With r2SCAN+rVV10, we obtain for RbKAsCl6 (P312, no. 149) an electrons per atom (filled shells, As 4p) of 2.3, an electrons per atom (filled shells, Cl 3p) of 5.5 and a band centre from the valence band top (filled shells, Cl 3p) of -2.05 eV.

Calculations on LaRuCuGa2 (P4/nmm, no. 129) with r²SCAN yield a plasma frequency of 4.24 eV, a rms Fermi velocity of 4.72 ×10⁵ m/s, a resistivity times mean free path of 14.3 ×10⁻¹⁶ Ω m², a lowest plasma frequency of 3.56 eV, a highest plasma frequency of 4.54 eV and a resistivity times mean free path along best axis of 12.4 ×10⁻¹⁶ Ω m².

With r²SCAN, we obtain for NbFeAl2 (P4/mmm, no. 123) a mean Bader basin volume (Nb) of 18.5 Å³, a mean Bader basin volume (Fe) of 20.0 Å³ and a mean Bader basin volume (Al) of 9.3 Å³.

Calculations on CaAu2Al5 (Immm, no. 71) with r²SCAN yield a reflectance (450 nm) of 63 %, a reflectance (550 nm) of 61 %, a reflectance (633 nm) of 58 % and a reflectance (650 nm) of 58 %.

Calculations on Sc4InC2S (P-6m2, no. 187) with r²SCAN (remark: metallic, and in good metals electrons carry most of the heat) yield an electronic thermal conductivity by Wiedemann Franz at 300 K of 20 W/(m K), a bulk over shear modulus of 1.45, a longitudinal sound speed of 6.87 km/s, a transverse sound speed of 4.12 km/s, a mean sound speed of 4.55 km/s, a Debye temperature of 527 K and a minimum lattice thermal conductivity of 1.3 W/(m K).

Calculations on HfTiZn (P4/mmm) with r²SCAN yield a states at the Fermi level of 0.83 per eV per atom.

With r²SCAN, we obtain for PaRuGa2 (P21/m, no. 11) a mean Bader basin volume (Pa) of 20.8 Å³, a mean Bader basin volume (Ru) of 19.3 Å³ and a mean Bader basin volume (Ga) of 16.1 Å³.

With r²SCAN, we obtain for TiW3P4 (Pm, no. 6) a mean interband ε2 from 800 to 2500 nm of 33.

With r²SCAN, we obtain for La2In3Ga (Pmm2, no. 25) a colour CIELAB (L*) of 72, a colour CIELAB (a*) of 5, a colour CIELAB (b*) of -4 and a colour CIELAB (C*) of 6.

Calculations on MgMn5Rh6 (Immm, no. 71) with r²SCAN yield a field gradient Vzz (Mg) of -0.20 ×10²¹ V/m², a field gradient's asymmetry (Mg) of 0.03, a quadrupole coupling size (Mg) of 0.966 MHz and a highest NQR line (Mg) of 0.290 MHz.

Calculations on CaCo3(CO3)4 (P1, no. 1) with r2SCAN+U yield a largest spin moment within a sphere of 2.63 μB.

With r²SCAN, we obtain for Ba8SrB6N12 (Pm-3m, no. 221) a formation energy of -1.2 eV per atom.